First-principles data

## orthorhombic Li2MgBr4 in Cmmm, no. 65, ε_[010] = +1.6%, uniaxial
DFT-r2SCAN results
elastic strain energy: 0.504 meV per atom
axial stress under uniaxial loading (tensile positive): 0.442 GPa